According to r2SCAN, Ba3RuCu2O9 (P-3m1) has a density of electronic states g(E) within roughly 0.4 eV on either side of the Fermi level of 0.408 states/eV per atom, a degree of spin polarisation around EF of 57.27 % and a max. atomic spin moment ms of 0.911 μ_B.